Simulation summary

Task: estimate the hybrid DFT (HSE06) result for orthorhombic aluminium tungstate.
Answer: calculated direct band gap 6.18 eV, calculated Eg (with SOC) 6.09 eV and calculated minimum direct band gap with spin-orbit coupling 6.13 eV

Task: estimate the r2SCAN+U result for tetragonal CoBiSbO₆ (P4₂nm, tetragonal).
Answer: logarithmic volume derivative of the magnetic moment 0.04 and bulk modulus 170 GPa